DFT results

crystal & symmetry & case & functional & remark & result \\
\hline
Au5 Sn1 & #155 & Na-for-Au substitution (Na$_{\mathrm{Au}}$) (next to 10 Au and 2 Sn), 1 out of 20 & DFT (r2SCAN) & - & N(E) within ~0.4 eV of E$_{F}$ 0.262 states/eV per atom \\
Ba1 Ge1 O6 Os1 & #149 & neutral interstitial Cu (Cu$_{\mathrm{i}}$), 27-atom supercell & DFT (PBEsol) & - & N(E) within ~0.4 eV of E$_{F}$ 0.353 states/eV per atom; spin polarization ratio near the Fermi energy -6.04 %; net μ$_{spin}$ per cell 1.021 μB \\
Ba1 Ga1 & #194 & neutral missing Ga atom (v$_{\mathrm{Ga}}$), 24-atom supercell & DFT (r2SCAN) & doubtful & N(E) within ~0.4 eV of E$_{F}$ 0.747 states/eV per atom \\
Fe6Mn2Co & R-3 & - & vdW-DF2 & - & N(E) within ~0.4 eV of E$_{F}$ 1.014 states/eV per atom; spin polarization ratio near the Fermi energy 32.41 %; largest local spin magnetic moment μ$_{spin}$ 2.152 μB \\
Se1 Te2 Ti3 & #12 & - & r²SCAN+D3(BJ) & - & N(E) within ~0.4 eV of E$_{F}$ 0.694 states/eV per atom; alloy formation enthalpy from the P4/nmm parent compounds TiTe and TiSe 10.62 meV per atom \\
tetragonal SrRuO$_{3}$ & #140 & Si-for-O substitution (Si$_{\mathrm{O}}$) (6-fold site), 1 out of 24 & DFT (PBEsol) & - & N(E) within ~0.4 eV of E$_{F}$ 0.516 states/eV per atom; spin polarization ratio near the Fermi energy -14.09 %; net μ$_{spin}$ per cell 12.81 μB; largest local spin magnetic moment μ$_{spin}$ 1.101 μB \\
In1 Mg7 & #225 & Pb-for-In substitution (Pb$_{\mathrm{In}}$), 1 out of 8 & DFT (PBEsol) & - & N(E) within ~0.4 eV of E$_{F}$ 0.418 states/eV per atom \\
ThCr2Si2-type BaRh$_{2}$As$_{2}$ & #139 & - & AM05 & - & N(E) within ~0.4 eV of E$_{F}$ 0.691 states/eV per atom \\
IrO2 & P42/mnm & - & mBEEF & - & N(E) within ~0.4 eV of E$_{F}$ 0.467 states/eV per atom \\
Ca2 Pd3 Sn2 & #160 & Na-for-Ca substitution (Na$_{\mathrm{Ca}}$) (11-fold site), 25% Na-doped & DFT (PBEsol) & - & N(E) within ~0.4 eV of E$_{F}$ 0.475 states/eV per atom \\
Ge1 Ni8 & #139 & - & DFT (r2SCAN) & - & N(E) within ~0.4 eV of E$_{F}$ 1.036 states/eV per atom; spin polarization ratio near the Fermi energy -59.02 %; largest local spin magnetic moment μ$_{spin}$ 0.586 μB \\
Co1 O7 P2 & #5 & N-for-O substitution (N$_{\mathrm{O}}$) (site 1 of 4), 1 out of 21 & DFT (PBEsol) & - & N(E) within ~0.4 eV of E$_{F}$ 0.415 states/eV per atom; spin polarization ratio near the Fermi energy -52.74 %; net μ$_{spin}$ per cell 3.98 μB; largest local spin magnetic moment μ$_{spin}$ 0.674 μB \\
TiTa5Ge3 & R3 & - & optB88-vdW & - & N(E) within ~0.4 eV of E$_{F}$ 0.543 states/eV per atom \\
Ag3 Pt13 & #187 & Ir-for-Pt substitution (Ir$_{\mathrm{Pt}}$) (next to 2 Ag and 10 Pt), 1 out of 26 & hybrid DFT (HSE06) & - & N(E) within ~0.4 eV of E$_{F}$ 0.706 states/eV per atom \\
As1 Mg1 Ru1 & #129 & Co-for-Ru substitution (Co$_{\mathrm{Ru}}$), 1 out of 8 & HSEsol & - & N(E) within ~0.4 eV of E$_{F}$ 0.367 states/eV per atom \\
Ba1 La1 Te2 & #123 & neutral Ba-on-La antisite defect (Ba$_{\mathrm{La}}$), 32-atom supercell & hybrid DFT (HSE06) & - & N(E) within ~0.4 eV of E$_{F}$ 0.364 states/eV per atom \\
Al1 Mo3 Nb3 Pt1 & #146 & Hg-for-Al substitution (Hg$_{\mathrm{Al}}$), 1 out of 4 & BEEF-vdW & - & N(E) within ~0.4 eV of E$_{F}$ 1.055 states/eV per atom \\
Rb2LiVF6 & Fm-3m & Ti substituting for V, 1 in 4 & DFT (r2SCAN) & doubtful: the average over energy may be far from the value at the Fermi level itself, and can even change the other way & N(E) within ~0.4 eV of E$_{F}$ 0.320 states/eV per atom \\
LaCuO3 & R-3c & - & MS1 & - & N(E) within ~0.4 eV of E$_{F}$ 0.241 states/eV per atom \\
Ti10Al3Sb3 & P-62m & - & SCAN+rVV10 & - & N(E) within ~0.4 eV of E$_{F}$ 0.790 states/eV per atom \\
Cr3 Ga1 N1 & #166 & Si-for-Ga substitution (Si$_{\mathrm{Ga}}$), 1 out of 7 & hybrid DFT (HSE06) & - & N(E) within ~0.4 eV of E$_{F}$ 0.580 states/eV per atom \\
HfTiV8Si6 & C2 & - & hybrid DFT (HSE06) & - & N(E) within ~0.4 eV of E$_{F}$ 0.524 states/eV per atom \\
La2Pd4As3P & P-4m2 & neutral Pd vacancy (site 2 of 3), 40-atom cell & DFT (PBEsol) & - & N(E) within ~0.4 eV of E$_{F}$ 0.386 states/eV per atom \\
Ba1 Si6 & #63 & neutral interstitial B (B$_{\mathrm{i}}$), 28-atom supercell & DFT (r2SCAN) & - & N(E) within ~0.4 eV of E$_{F}$ 0.303 states/eV per atom \\
Ge2SiC & R3m & neutral Ge vacancy (4-fold site), 28-atom cell & GFN1-xTB (tight binding) & doubtful: the average over energy may be far from the value at the Fermi level itself, and can even change the other way & N(E) within ~0.4 eV of E$_{F}$ 0.183 states/eV per atom \\
C6 Nb1 Ta5 & #164 & neutral interstitial B (B$_{\mathrm{i}}$), 48-atom supercell & hybrid DFT (HSE06) & - & N(E) within ~0.4 eV of E$_{F}$ 0.252 states/eV per atom \\
In1 Ni6 Sb1 & #123 & - & hybrid DFT (HSE06) & doubtful: the average over energy may be far from the value at the Fermi level itself, and can even change the other way & N(E) within ~0.4 eV of E$_{F}$ 0.535 states/eV per atom \\
Zr2PtSi2 & Immm & - & r²SCAN+SOC & - & N(E) within ~0.4 eV of E$_{F}$ 0.508 states/eV per atom \\
Pt2 Se8 Sn1 Ti1 & #156 & neutral Sn-on-Pt antisite defect (Sn$_{\mathrm{Pt}}$) (site 1 of 2), 36-atom supercell & rVV10 & - & N(E) within ~0.4 eV of E$_{F}$ 0.293 states/eV per atom \\
B4 Cr1 Ta1 & #191 & - & DFT-LDA & - & N(E) within ~0.4 eV of E$_{F}$ 0.513 states/eV per atom; spin polarization ratio near the Fermi energy 27.81 %; largest local spin magnetic moment μ$_{spin}$ 1.146 μB \\
Ag1 Au4 Ge3 La2 & #115 & - & DFT (PBEsol) & - & N(E) within ~0.4 eV of E$_{F}$ 0.442 states/eV per atom \\
Au1 Ba1 Ge1 & #198 & As-for-Ge substitution (As$_{\mathrm{Ge}}$), 1 out of 8 & DFT (r2SCAN) & - & N(E) within ~0.4 eV of E$_{F}$ 0.439 states/eV per atom \\